reaction MoCp(CO)2(NO)* + O* → MoCp(CO)(NO)* + CO2* on Mo(111)
functional: RPBE//rev-vdW-DF2
remark: a much lower path may exist; only an estimate, as no saddle converged
barrier height from the separately adsorbed reactants: 2.74 eV

the reaction RuCl2(CO)3* + Al* → RuCl(CO)3* + AlCl* on Ru(0001)
functional: rev-vdW-DF2
remark: this method missed its lab check
barrier height from the separately adsorbed reactants: 0.27 eV